DFT results

Compound, Symmetry, Method, Volume [A^3/atom]
K5BaTaP4, Cc, HSE06 hybrid DFT, 32
Cu2TeCl2, R3, r2SCAN+rVV10, 26
LaBiOSe2, P4/nmm, optB86b-vdW, 25
Cu7AuP8N16, I-4, B3LYP, 10